Ta13Nb2 in P42/mnm, no. 136, (0 0 1)-oriented surface by DFT (PBEsol) => work function Φ 4.08 eV
Mn3Fe in Pmmm, (110) surface by DFT (r2SCAN) => work function Φ 4.53 eV
Ni3Sn-type Ti3In, (0001)-oriented surface by DFT (r2SCAN) => work function Φ 4.28 eV
KSrLaTe7 in Cmcm, no. 63, (0 1 0)-oriented surface by r2SCAN+rVV10 => work function Φ 5.29 eV
BiGeO4 in P2/c, no. 13, (1 1 -1)-oriented surface by r2SCAN+rVV10 => work function Φ 6.65 eV
LaLuWB6 in Pbam, (041) surface by DFT (r2SCAN) => work function Φ 3.42 eV
SrCu2Be in R-3m, no. 166, (10-17)-oriented surface by DFT (r2SCAN) => work function Φ 3.12 eV
Ta2Nb4PtAl in Pmmm, no. 47, (0 1 2)-oriented surface by DFT (r2SCAN) => work function Φ 4.13 eV
Dy3PbB in Pm-3m, (110) surface by DFT (r2SCAN) => work function Φ 2.43 eV
In9O8 in Fm-3m, (111) surface by DFT (r2SCAN) => work function Φ 4.00 eV
TaNb2B2 in P4/mbm, no. 127, (3 1 0)-oriented surface by DFT (r2SCAN) => work function Φ 4.14 eV
Nd2Bi in I4/mmm, no. 139, (1 1 4)-oriented surface by r2SCAN+rVV10 => work function Φ 3.19 eV
Li3Ag2Zn4 in P-3m1, no. 164, (01-11)-oriented surface by DFT (r2SCAN) => work function Φ 3.17 eV
TiMoB4 in Immm, no. 71, (1 0 2)-oriented surface by DFT (r2SCAN) => work function Φ 4.48 eV
V2C in Pnma, (201) surface by DFT (r2SCAN) => work function Φ 4.04 eV
HfTe in P4/nmm, no. 129, (0 0 1)-oriented surface by r2SCAN+D4 => work function Φ 3.45 eV
Ni3Si2 in P21/m, (112) surface, no spin by DFT (r2SCAN) => work function Φ 4.91 eV
V2Mo in I4/mmm, (101) surface by DFT (r2SCAN) => work function Φ 3.94 eV
Pb4Bi3 in P63/m, no. 176, (21-31)-oriented surface by r2SCAN+rVV10 => work function Φ 3.92 eV
ThOsSb3 in Pbcm, no. 57, (1 0 1)-oriented surface by DFT (r2SCAN) => work function Φ 4.20 eV
NdHf3S6 in I41/amd, no. 141, (0 0 1)-oriented surface by DFT (r2SCAN) => work function Φ 4.11 eV
NbO-type tungsten mononitride, (1 1 0)-oriented surface by DFT (r2SCAN) => work function Φ 3.87 eV; vs lab value: WN (phase not stated): work function 5 eV (capacitor top electrode material)
Zr3BSe2 in P63/mmc, no. 194, (10-12)-oriented surface by DFT (r2SCAN) => work function Φ 3.07 eV
LuPt2Ga2 in P-3m1, no. 164, (11-20)-oriented surface by DFT (r2SCAN) => work function Φ 4.00 eV